First-principles data

With B3LYP-D4/C-PCM with 12 explicit outer waters, we obtain for aqueous [Ca(NO3)(OH)(H2O)4] (octahedral, singlet, ligand bound by 1 O; ligand, in any protonation state: nitrate) (remark: a species may have a lower form) a mean calcium–ligand oxygen bond length of 2.389 Å, an average calcium–hydroxide bond distance of 2.280 Å, a ⟨r(Ca–OH2)⟩ of 2.393 Å, a number of hydrogen bonds donated to outer-sphere water molecules of 7 and a number of hydrogen bonds accepted from outer-sphere water molecules of 5.